aqueous cleavage of the Si-O bond of Si(OH)3-OC(O)CH3 (a cluster model of deposited SiO2) by F⁻, extra explicit waters: 3, etchant: 1 M, mechanism: associative by ωB97M-V/C-PCM//B3LYP-D4 (remark: this method missed its lab check; the change with temperature is unreliable) → log10(k_Eyring/s⁻¹) per bond at 80 °C with 1 mol/L etchant 7.6